Simulation summary

bare TiN(100), reaction Y(MeCp)3 → C18H20Y* + H* (by C-H scission, on the surface's metal atoms; Y(MeCp)3 = tris(methylcyclopentadienyl)yttrium) at a full inhibitor layer of aniline (bound by aniline → C6H6N* + ½ H2; 4.5 per nm²), 1.78 nm² cell, gas at 10 Pa by transition-state theory on optB88-vdW//r²SCAN+rVV10 (remark: not checked against measurements; a higher saddle may lie on the way; a product has no bond to the surface, and might desorb; assumes that the H is carried off; from a constrained structure, not a true saddle; other bonds change too; with estimated vibrations) => common logarithm of the net per-site reaction rate in s⁻¹ at 150 °C, competition from other reactions ignored -30.6, common logarithm of the net per-site reaction rate in s⁻¹ at 250 °C, competition from other reactions ignored -25.0, common logarithm of the net per-site reaction rate in s⁻¹ at 350 °C, competition from other reactions ignored -21.1